Simulation summary

Crystal & Symmetry & System & Theory & Remark & Bader charge on Mo for defect charge state q = +2 [e] & Bader charge on Mo for defect charge state q = 0 [e] \\
\hline
ordered GeSe0.75S0.25 & P-1 & molybdenum at an interstitial site, an ordered alloy & r2SCAN+rVV10 & this charge state isn't settled & 0.96 & 0.62 \\